Simulation summary

Fe<sub>2</sub>CoSnC in Cmmm by r²SCAN => avg. Bader charge (Fe) 0.51 e, avg. Bader charge (Co) 0.14 e, avg. Bader charge (Sn) 0.17 e, avg. Bader charge (C) -1.32 e
Rb<sub>2</sub>Re<sub>3</sub>Se<sub>6</sub> in C2/c by r²SCAN+rVV10 => avg. Bader charge (Rb) 0.80 e, avg. Bader charge (Re) 0.75 e, avg. Bader charge (Se) -0.64 e
NiPtIrO<sub>6</sub> in P-31c by r²SCAN+U => avg. Bader charge (Ni) 1.44 e, avg. Bader charge (Pt) 1.72 e, avg. Bader charge (Ir) 2.18 e, avg. Bader charge (O) -0.89 e
W<sub>2</sub>Ir<sub>3</sub>Ga in P4/mmm by r²SCAN => avg. Bader charge (W) 0.98 e, avg. Bader charge (Ir) -0.90 e, avg. Bader charge (Ga) 0.75 e
C<sub>12</sub>H<sub>11</sub>BrN<sub>2</sub>O<sub>2</sub> in P-1 by r²SCAN+rVV10 => avg. Bader charge (C) 0.33 e, avg. Bader charge (H) 0.11 e, avg. Bader charge (O) -1.19 e, avg. Bader charge (N) -1.35 e, avg. Bader charge (Br) -0.06 e
Sr<sub>2</sub>LaAu<sub>2</sub> in P4/mbm by r²SCAN => avg. Bader charge (Sr) 1.29 e, avg. Bader charge (La) 0.69 e, avg. Bader charge (Au) -1.64 e
SrAg<sub>2</sub>BiSb in P4/nmm by r²SCAN+rVV10 => avg. Bader charge (Sr) 1.45 e, avg. Bader charge (Ag) -0.28 e, avg. Bader charge (Bi) -0.20 e, avg. Bader charge (Sb) -0.69 e
SrZn<sub>6</sub>Ga<sub>4</sub> in P-6m2 by r²SCAN => avg. Bader charge (Sr) 1.37 e, avg. Bader charge (Zn) 0.01 e, avg. Bader charge (Ga) -0.36 e
CrCo3Ni in P-1 by r²SCAN => avg. Bader charge (Cr) 0.72 e, avg. Bader charge (Co) -0.15 e, avg. Bader charge (Ni) -0.27 e
CuMgZn<sub>2</sub>S<sub>4</sub> in I-42m by r²SCAN => avg. Bader charge (Cu) 0.67 e, avg. Bader charge (Mg) 1.67 e, avg. Bader charge (Zn) 0.95 e, avg. Bader charge (S) -1.06 e
Zn<sub>4</sub>In<sub>2</sub>Ga<sub>5</sub> in P-1 by r²SCAN => avg. Bader charge (Zn) -0.07 e, avg. Bader charge (In) 0.30 e, avg. Bader charge (Ga) -0.06 e
ZnScF<sub>5</sub> in C2/c by r²SCAN => avg. Bader charge (Zn) 1.55 e, avg. Bader charge (Sc) 2.27 e, avg. Bader charge (F) -0.76 e
RbAuI<sub>6</sub> in P-1 by r²SCAN+rVV10 => avg. Bader charge (Rb) 0.84 e, avg. Bader charge (Au) 0.12 e, avg. Bader charge (I) -0.16 e
Li<sub>3</sub>PuSe<sub>3</sub> in R-3 by r²SCAN => avg. Bader charge (Li) 0.88 e, avg. Bader charge (Pu) 1.74 e, avg. Bader charge (Se) -1.46 e
Ag<sub>5</sub>Au<sub>4</sub>Al in P-1 by r²SCAN => avg. Bader charge (Ag) 0.10 e, avg. Bader charge (Au) -0.51 e, avg. Bader charge (Al) 1.53 e
PrFeSi<sub>2</sub> in Cmcm by r²SCAN => avg. Bader charge (Pr) 1.47 e, avg. Bader charge (Fe) -0.11 e, avg. Bader charge (Si) -0.68 e
ScMn<sub>3</sub>C<sub>2</sub> in Amm2 by r²SCAN => avg. Bader charge (Sc) 1.53 e, avg. Bader charge (Mn) 0.59 e, avg. Bader charge (C) -1.65 e
YV<sub>6</sub>Sn<sub>2</sub>Ge<sub>4</sub> in P6/mmm by r²SCAN => avg. Bader charge (Y) 1.57 e, avg. Bader charge (V) 0.62 e, avg. Bader charge (Sn) -0.41 e, avg. Bader charge (Ge) -1.11 e
CoRuZnGe in F-43m by r²SCAN => avg. Bader charge (Co) 0.00 e, avg. Bader charge (Ru) -0.60 e, avg. Bader charge (Zn) 0.41 e, avg. Bader charge (Ge) 0.18 e
CeCoOs in Imma by r²SCAN => avg. Bader charge (Ce) 1.24 e, avg. Bader charge (Co) -0.25 e, avg. Bader charge (Os) -0.99 e
YbMgF<sub>4</sub> in C2/c by r²SCAN => avg. Bader charge (Yb) 1.72 e, avg. Bader charge (Mg) 1.79 e, avg. Bader charge (F) -0.88 e
TlHSeO<sub>4</sub> in P2<sub>1</sub>/m by r²SCAN => avg. Bader charge (Tl) 0.88 e, avg. Bader charge (H) 0.65 e, avg. Bader charge (Se) 2.94 e, avg. Bader charge (O) -1.12 e
CrRh<sub>5</sub>Pd<sub>2</sub> in I4/mmm by r²SCAN => avg. Bader charge (Cr) 1.05 e, avg. Bader charge (Rh) -0.17 e, avg. Bader charge (Pd) -0.09 e
Hf2TiPt4Sb4 in I-42m by r²SCAN => avg. Bader charge (Hf) 1.82 e, avg. Bader charge (Ti) 1.57 e, avg. Bader charge (Pt) -1.45 e, avg. Bader charge (Sb) 0.15 e